Calculated properties

1. FeCo₂Zn [Fm-3m, No. 225]: DFT (r2SCAN) formation energy -0.1 eV per atom
2. MgZrRuRh [P4mm, No. 99]: rSCAN formation energy -0.6 eV per atom
3. Sc₆YBiO₁₂ [R-3, No. 148]: rVV10 (remark: doubtful: it includes the strain energy of another functional's geometry) formation energy -3.3 eV per atom
4. AgSbSn [Amm2, No. 38]: hybrid DFT (HSE06) (remark: doubtful: it includes the strain energy of another functional's geometry) formation energy 0.1 eV per atom